Calculated properties

Crystal, Symmetry, System, Functional, Remark, Result
intermediate of the gas-phase ligand exchange Ru(Me-amd)2(CO)2 + BCl3 → Ru(Me-amd)Cl(CO)2 + BCl2N(C(CH3)(NCH3))(CH3), -, "singlet, with both the old and the new bonds; Me-amd: N,N'-dimethylacetamidinate", ωB97M-V//ωB97X-D3(BJ), not checked against measurements, relative enthalpy ΔH at 298 K (isolated reactants taken as zero) -140.1 kJ mol⁻¹
"amorphous HfO2 with 6.7 OH per nm², then modified (added HCl: 0.8 per nm²)", -, "recoil ejection of HfCl from the surface, one trajectory at 0 K in a 1.19 nm² cell, HfCl recoiling as a unit along the outward normal with 20.41 eV, with 6 Hf-O bonds to the surface and Hf 3.26 Å under the highest atom, departing fragment: kicked atoms with clinging ligands, less any broken away", r2SCAN molecular dynamics, "may be off, as the trajectory didn't conserve energy well; a learned potential made the glass", largest surface-ward force on the departing fragment 8.51 eV/Å; height of the departing fragment above its starting position at the greatest restoring force 0.79 Å
the gas-phase oxidative addition Rh(acac) + H2S → RhH(acac)(SH), -, acac: acetylacetonate, transition-state theory with Eckart tunneling on PBE0-D3(BJ)//ωB97X-D3(BJ), "the same calculation in ωB97M-V missed its lab check on rates; in ωB97M-V at 300 °C it's limited by collisions, so only an upper bound; a ground state's spin is unsure; needs a change of spin, so may be far slower; overstated, as the saddle lies below the reactants; may be far slower at low pressure", log10(k∞/cm³ molecule⁻¹ s⁻¹) at 100 °C on the singlet surface -9.4; log10(k∞/cm³ molecule⁻¹ s⁻¹) at 200 °C on the singlet surface -9.3; log10(k∞/cm³ molecule⁻¹ s⁻¹) at 300 °C on the singlet surface -9.3; log10(k∞/cm³ molecule⁻¹ s⁻¹) at 400 °C on the singlet surface -9.3
In substituting for P near the pseudomorphic In₀.₅Ga₀.₅As/InP(001) interface, -, "2.1 Å inside the InP layer from interface no. 1, 4-fold In coordination", HSE06, one site in one model; this method missed its lab check, "a_iso (115In, atom with the most spin, q = +2) -194.1 MHz"
"one Mg adatom at the A step of Ag(111), the step with a square microfacet", -, -, transition-state theory on RPBE with r2SCAN+rVV10's prefactor, "the same calculation in r2SCAN+rVV10 missed its lab check on barriers; the prefactor is assumed, and may be tenfold off; only a scale, as the barrier is under 3 kT", step-down rate per path via exchange with a step-edge atom at 400 °C 1.6e+11 s⁻¹
[Cd(C₁₀H₁₂N₂O₈)(H₂O)]²⁻ in aqueous solution, -, "distorted pentagonal bipyramidal, singlet, ligand bound by 2 amine N and 4 carboxyl O; ligand, in any protonation state: ethylenediaminetetraacetate", ωB97M-V/SMD//B3LYP-D4 with no outer waters, -, lowest cadmium–carboxyl oxygen Wiberg bond order 0.09; Cd–O(ligand carboxyl) Wiberg bond order (max.) 0.11; Wiberg bond order between cadmium and the ligand's amine nitrogen 0.09; Wiberg index of the cadmium–water bond 0.08
4H-SiC(0001) with 1 ML H (one per top Si), -, "reaction Si-H* + InMe3 → Si-InMe2* + CH4 (ligand exchange on a hydrogen-ended surface), slab area 0.98 nm² per cell", HSE06-D3(BJ)//r2SCAN+rVV10, not checked against measurements; on the hexagonally stacked one of this polytype's two terraces, "reactant adsorption energy (negative if bound) -0.59 eV; ΔE_rxn (separated reactants → separated products) -1.14 eV; energy of reaction with all products still adsorbed, relative to the isolated reactants -1.31 eV; desorption energy of the gaseous byproduct 0.17 eV"
the reaction HfCl* → Hf* + Cl* on Hf/N-terminated HfN(100), -, -, RPBE//rev-vdW-DF2, this method puts whole depositions too far uphill, ΔE of reaction with adsorbates at infinite separation 0.47 eV
RuAl, Pm3̄m, "substitutional-interstitial Cu-O pair (Cu on the Ru site), CsCl prototype, 108 atoms in the defect-free supercell", PBEsol on rescaled r2SCAN geometries, "not checked against measurements; the interaction reaches far, so further shells and periodic images may matter; only an order of magnitude, with no vibrational entropy", "equilibrium log₁₀[c_pair/(c1 c2)] in dilute solution at 100 °C (c1 and c2 for unpaired atoms, all concentrations per host atom) 1.9; equilibrium log₁₀[c_pair/(c1 c2)] in dilute solution at 400 °C (c1 and c2 for unpaired atoms, all concentrations per host atom) 1.5"
α-cristobalite SiO₂(101) with a single-silanol density of 4.9 nm⁻², -, "band of the Si-O stretch of O bonded to Hf and Si (mixed with the Hf-O stretch of O bonded to Hf and Si; one mode per cell) at the reacting site before the step O-HfBr3* + H → O-HfBr2* + HBr (earlier: HfBr4 binds at O-H and loses Br as HBr), supercell cross-section 1.6 nm²", r2SCAN+rVV10, -, mean length of the bonds involved in the stretch 1.621 Å; bond-parallel Cartesian force constant k∥ between the two bonded atoms 22.9 eV/Å²; assigned motion's contribution to the vibrational band 53 %
gas-phase abstraction MoH2(EtCp)2 + OH → MoH2(cyclo[C(CH2CH2)CHCHCHCH])(EtCp) + H2O, -, -, PW6B95-D3(BJ)//ωB97X-D3(BJ), the same calculation in ωB97M-V missed its lab check on transition metals' reaction enthalpies, ΔH of reaction at 298 K -65.5 kJ mol⁻¹
bare TiN(100), -, "C atom (in C4H10Al; bonded to 2 H, C and Al; one of 2 alike) of the adsorbed product of the step AlEt3 → AlEt2* + Et*, coverage 0.86 per nm²", PBEsol ΔSCF on r2SCAN+rVV10 geometries, "its lab check passed, but had no case like this; the product may have lower forms", C 1s core-level binding energy relative to EF (calibrated against one experimental peak) 284.39 eV